Calculated properties

| formula | space group | method | result |
|---|---|---|---|
| Ca2Ir2Al | C2/c | r2SCAN meta-GGA | free-carrier plasma frequency 2.72 eV; vF,rms 3.61 ×10⁵ m/s; ρ0λ product 25.5 ×10⁻¹⁶ Ω m²; minimum unscreened plasma frequency 2.46 eV; highest plasma frequency ωp in any direction 2.98 eV; resistivity scaling figure of merit ρλ for the best axis 23.3 ×10⁻¹⁶ Ω m² |
| AcNiReO6 | P312 | r2SCAN+U | average QTAIM charge of Ni 1.37 e; average QTAIM charge of Ac 2.44 e; average QTAIM charge of Re 3.13 e; average QTAIM charge of O -1.15 e |